Computed values

* bare Cu(111) versus 4H-SiC(0001), with one OH on each top Si atom, initial uptake of tetrakis(ethylmethylamido)hafnium with no inhibitor, precursor at 10 Pa: transition-state theory on optB88-vdW//r2SCAN+rVV10 (no better than guessing on published processes) (remark: r2SCAN+rVV10 missed its lab check on sticking probabilities; first steps on ideal surfaces, not a film's selectivity; this approach missed its lab check on selectivity; uptake on Cu(111) may be too high) log10 of the uptake rate on Cu(111) over that on hydroxylated SiC (150 °C) 0.0, log10 of the uptake rate on Cu(111) over that on hydroxylated SiC (250 °C) 0.0, log10 of the uptake rate on Cu(111) over that on hydroxylated SiC (350 °C) 0.1